DFT results

[PET-MAD-S 1.6 (machine-learned potential)] Ag5Sn [Amm2]: bulk modulus B_0 = 77 GPa
[DFT-r2SCAN] PbZrP2O8 [C2/m]: calculated E_g = 4.67 eV